Computed values

According to optB88-vdW//r2SCAN+rVV10, the reaction MoOCl4 → MoOCl3* + Cl* on amorphous HfO2 with 6.7 OH per nm² (1.19 nm² cell) (remark: r2SCAN+rVV10 missed its lab check on barriers; a lower path may exist; a proton moves first, over the path's highest saddle; one patch of a glass that a learned potential made; other bonds change too) has a transition-state energy (relative to the separated reactants, after a proton's move) of -1.58 eV.